First-principles data

## triclinic Ge3Si5C6 (space group P1), S_C center (site 6 of 6), 1 out of 12
LDA results
DOS near E_F (about ±0.4 eV): 0.153 states/eV per atom

## tetragonal Co-Ni-Cu compound CoNiCu5 (space group I4mm)
PBEsol results
DOS near E_F (about ±0.4 eV): 0.597 states/eV per atom
spin polarization ratio near the Fermi energy: -40.42 %
maximum spin magnetic moment on a single atom: 1.625 μ_B

## trigonal Hf3ZrC2Sn2 (space group P3m1), V_C^{0} center (next to 3 Hf and 3 Zr), 32-atom supercell
r²SCAN+SOC results
DOS near E_F (about ±0.4 eV): 0.410 states/eV per atom

## PrPd2Si2 (space group I4/mmm)
PBEsol+SOC results
remark: not the ground state
DOS near E_F (about ±0.4 eV): 2.024 states/eV per atom
maximum spin magnetic moment on a single atom: 1.794 μ_B
maximum on-site orbital magnetic moment (absolute value): 2.157 μ_B

## B2 AuSc, Y_Sc center, 1 out of 16
HSE06 results
DOS near E_F (about ±0.4 eV): 0.506 states/eV per atom

## cubic hafnium indium antimonide (Hf6InSb) (space group Pm-3), Bi_Sb center, 1 out of 4
vdW-DF2 results
DOS near E_F (about ±0.4 eV): 1.174 states/eV per atom

## orthorhombic La-Pt-Zn compound La2Pt5Zn5 (space group Pmmm), V_La^{0} center (next to 6 Pt and 12 Zn), 24-atom supercell
r²SCAN results
DOS near E_F (about ±0.4 eV): 0.393 states/eV per atom

## tetragonal lanthanum palladium silver phosphide (La2Pd3AgP4) (space group P-4m2), Pd_Ag^{0} center, 40-atom supercell
r²SCAN results
DOS near E_F (about ±0.4 eV): 0.323 states/eV per atom